DFT results

[ωB97M-V//ωB97X-D3(BJ)] reactant complex of the gas-phase reaction Ru(tmm)(CO)2 + C6H5OH → RuH(OC6H5)(tmm)(CO)2, singlet; second reactant: a molecular model of a phenolic hydroxyl; surface modeled: an oxidised carbon mask, or a resist; tmm: trimethylenemethane (remark: not checked against measurements): enthalpy relative to the separated reactants at 298 K = -84.1 kJ/mol
[PBE0-D3(BJ)//ωB97X-D3(BJ)] reactant complex of the gas-phase protolysis MoO2Br2 + HN(CH3)2 → MoO2(N(CH3)2)Br + HBr, singlet (remark: not checked against measurements): enthalpy relative to the separated reactants at 298 K = -87.0 kJ/mol
[PBE0-D3(BJ)//ωB97X-D3(BJ)] reactant complex of the gas-phase reaction MoO2Br2 + SiH(OSiH3)3 → MoO2(Si(OSiH3)3)Br + HBr, singlet; second reactant: a molecular model of a hydride; surface modeled: silica (remark: not checked against measurements): enthalpy relative to the separated reactants at 298 K = -28.7 kJ/mol
[ωB97M-V//ωB97X-D3(BJ)] an intermediate of the gas-phase ligand exchange Rh(acac)3 + BH3 → RhH(acac)2 + BH2OC(CH3)(CHC(CH3)(O)), singlet, with both the old and the new bonds; acac: acetylacetonate (remark: not checked against measurements): enthalpy relative to the separated reactants at 298 K = -73.3 kJ/mol
[ωB97M-V//ωB97X-D3(BJ)] an intermediate of the gas-phase insertion AlF3 + SiH2 → Al(SiH2F)F2, singlet, with both the old and the new bonds (remark: not checked against measurements): enthalpy relative to the separated reactants at 298 K = -129.2 kJ/mol
[PW6B95-D3(BJ)//ωB97X-D3(BJ)] prereaction complex for the ligand exchange Pt(CH2CHCH2)2(g) + Al(CH3)3(g) → Pt(CH2CHCH2)(CH3)(g) + Al(CH2CHCH2)(CH3)2(g), singlet (remark: not checked against measurements): enthalpy relative to the separated reactants at 298 K = -53.6 kJ/mol
[ωB97M-V//ωB97X-D3(BJ)] product complex for the gas-phase ligand-exchange reaction Ti(CH3)Cl3 + AlH3 → TiHCl3 + AlH2(CH3), singlet (remark: not checked against measurements): enthalpy relative to the separated reactants at 298 K = -97.0 kJ/mol
[PW6B95-D3(BJ)//ωB97X-D3(BJ) (ωB97X-V for some structures)] product complex of the gas-phase abstraction Ni(tmeda)Cl2 + OH → Ni(CH3N(CH3)CH2CHN(CH3)CH3)Cl2 + H2O, doublet; tmeda: tetramethylethylenediamine (remark: not checked against measurements; spin-contaminated): enthalpy relative to the separated reactants at 298 K = -180.9 kJ/mol
[PBE0-D3(BJ)//ωB97X-D3(BJ)] reactant-side complex in the vapor-phase reaction between Si(OCH3)3(CH2CH2CH3) and Si(OH)(CH3)(OSiH3)2 (product Si(CH3)(OSiH3)2(OSi(OCH3)2(CH2CH2CH3)), byproduct CH3OH), singlet; second reactant: a molecular model of a silanol beside a methyl; surface modeled: a low-k organosilicate (remark: not checked against measurements): enthalpy relative to the separated reactants at 298 K = -47.8 kJ/mol
[r2SCAN-D4//ωB97X-D3(BJ)] gas-phase complex formed between TiBr4 and HN(CH3)2 before protolysis releases HBr and leaves Ti(N(CH3)2)Br3, singlet (remark: not checked against measurements): enthalpy relative to the separated reactants at 298 K = -69.5 kJ/mol
[ωB97M-V//ωB97X-D3(BJ)] reactant complex of the gas-phase reaction Al(CH3CH(CH3)O)(CH3)2 + cyclo[NHSiH2NHSiH2] → Al(cyclo[NSiH2NHSiH2])(CH3CH(CH3)O)(CH3) + CH4, singlet; second reactant: a molecular model of a silazane ring of two Si; surface modeled: silicon nitride (remark: not checked against measurements; a structure keeps a stray imaginary mode): enthalpy relative to the separated reactants at 298 K = -93.7 kJ/mol
[PW6B95-D3(BJ)//ωB97X-D3(BJ)] intermediate complex in the ligand exchange MoO2F2 + Al(CH3)2Cl → MoO2ClF + Al(CH3)2F in the gas phase, singlet, with both the old and the new bonds (remark: not checked against measurements): enthalpy relative to the separated reactants at 298 K = -100.3 kJ/mol
[ωB97M-V//ωB97X-D3(BJ)] intermediate on the gas-phase potential energy surface for Ir(CH2CHCH2)(CO)3 + SiH4 → Ir(SiH3)(CO)3 + CH3CHCH2, singlet, whose only reacting bonds are the old Ir-C and the new Ir-Si (remark: not checked against measurements): enthalpy relative to the separated reactants at 298 K = -46.3 kJ/mol
[PBE0-D3(BJ)//ωB97X-D3(BJ)] product complex for the gas-phase ligand-exchange reaction MoF6 + Zn(C2H5)2 → Mo(C2H5)F5 + Zn(C2H5)F, singlet (remark: not checked against measurements): enthalpy relative to the separated reactants at 298 K = -100.9 kJ/mol
[ωB97M-V//ωB97X-D3(BJ)] reactant-side complex in the vapor-phase reaction between Si(OCH3)3(CH2CH2CH3) and Si(OH)2(OSiH3)2 (product Si(OCH3)2(CH2CH2CH3)(OSi(OH)(OSiH3)2), byproduct CH3OH), singlet; second reactant: a molecular model of a geminal silanol; surface modeled: silica (remark: not checked against measurements): enthalpy relative to the separated reactants at 298 K = -52.0 kJ/mol
[PBE0-D3(BJ)//ωB97X-D3(BJ)] prereaction complex for the ligand exchange Si(OCH3)4(g) + BH3(g) → SiH(OCH3)3(g) + BH2OCH3(g), singlet (remark: not checked against measurements): enthalpy relative to the separated reactants at 298 K = -80.8 kJ/mol